Simulation summary

* clean Si(001)-2×1, band of the symmetric Ge-Si stretch of SiH2 bonded to two Ge (one mode per cell) at the reacting site after the step SiH2(g) → SiH2* (at neighbouring atoms of two dimers in one row (bare Ge and bare Ge)), 2.4 nm² cell: DFT (PBEsol) (remark: not checked against measurements; the product may have lower forms; less sure, as it couples to atoms that were held; rough, from few k-points) sum of the two in-plane components of the infrared intensity per cell 5.7 km/mol
* Q³ α-cristobalite SiO2(101) surface (4.9 SiOH nm⁻²), band of the scissor of CH2 bonded to two C (mixed with the antisymmetric deformation of CH3 bonded to C; one mode per cell) at the reacting site after the step O-H* + Si(nPr)Cl3 → O-Si(nPr)Cl2* + HCl, A_cell = 1.6 nm²: r2SCAN+rVV10 (remark: not checked against measurements; the product may have lower forms) I_IR per cell (E ⊥ surface) 0.0 km/mol
* hydroxylated m-HfO2(-111) surface (OH coverage: 2.3 nm⁻² terminal, 2.3 nm⁻² bridging), band of the bend of OH bonded to two Hf (the 2nd highest in wavenumber of 4 such; one mode per cell) at the reacting site before the step (O)2HfCl2* + H2O → (O)2HfCl(OH)* + HCl (earlier: HfCl4 binds at O-H and loses Cl as HCl, then the grafted group loses Cl as HCl to another O-H), A_cell = 1.3 nm²: r2SCAN+rVV10 (remark: not checked against measurements) I_IR per cell (E ⊥ surface) 5.7 km/mol
* β-Si3N4(0001) with NH2 and NH coverages of 6.0 and 6.0 nm⁻², band of the rock of NH2 bonded to Si (the lower in wavenumber of 2 such; one mode per cell) at the reacting site after the step N-MoF5* + N2H4 → N-MoF4(NHNH2)* + HF (earlier: MoF6 binds at N-H and loses F as HF; one surface proton had also moved), A_cell = 1.5 nm²: r2SCAN+rVV10 (remark: not checked against measurements; the product may have lower forms; less sure, as it couples to atoms that were held) I_IR per cell (E ⊥ surface) 0.0 km/mol
* hydroxylated α-Al2O3(0001) surface with 15.3 bridging OH groups per nm², band of the Hf-O stretch of O bonded to C and Hf (mixed with the motion of the slab's own bonds; one mode per cell) at the reacting site after the step O-H* + Hf(OMe)4 → O-Hf(OMe)3* + MeOH, A_cell = 1.4 nm²: rev-vdW-DF2 (remark: not checked against measurements; the product may have lower forms; less sure, as it couples to atoms that were held) I_IR per cell (E ⊥ surface) 11 km/mol
* 2×1-reconstructed (100) face of germanium with one hydrogen atom chemisorbed on every dimer atom, band of the skeletal bend at Mo bonded to Cl, Ge and two O (one mode per cell) at the reacting site after the step Ge-H* + MoO2Cl2 → Ge-MoO2Cl* + HCl, A_cell = 1.3 nm²: DFT (PBEsol) (remark: not checked against measurements; the product may have lower forms) I_IR per cell (E ⊥ surface) 0.2 km/mol
* bare molybdenum (110) substrate, band of the in-plane vibration of H bonded to three Mo (the lower in wavenumber of 2 such; one mode per cell) at the reacting site before the step Br* + H* → HBr (earlier: HBr dissociates at a bond to H), A_cell = 1.1 nm²: r2SCAN+rVV10 (remark: not checked against measurements) I_IR per cell (E ⊥ surface) 0.1 km/mol
* bare ruthenium (0001) substrate, band of the symmetric C-H stretch of CH2 bonded to C and S (one mode per cell) at the reacting site after the step EtSH → SEt* + H* (EtSH dissociates at a bond to H), A_cell = 1.0 nm²: DFT (PBEsol) (remark: not checked against measurements; the product may have lower forms) I_IR per cell (E ⊥ surface) 0.0 km/mol
* NH2/H-terminated AlN(10-10) (one NH2 on each surface Al, one H on each surface N), band of the Al-N stretch of NH2 bonded to Al and Hf (mixed with the motion of the slab's own bonds; one mode per cell) at the reacting site after the step N-H* + Hf(NMe2)4 → N-Hf(NMe2)3* + HNMe2, A_cell = 0.9 nm²: DFT (PBEsol) (remark: not checked against measurements; the product may have lower forms; rough, from few k-points) sum of the two in-plane components of the infrared intensity per cell 25 km/mol
* GaN(0001), with three Cl for every four top Ga atoms, band of the Ga-Cl stretch of Cl bonded to Ga (mixed with the motion of the slab's own bonds; 3 modes per cell), A_cell = 1.0 nm²: DFT (PBEsol) (remark: not checked against measurements; the slab has an unscreened polarization field; less sure, as it couples to atoms that were held; rough, from few k-points) sum of the two in-plane components of the infrared intensity per cell 16 km/mol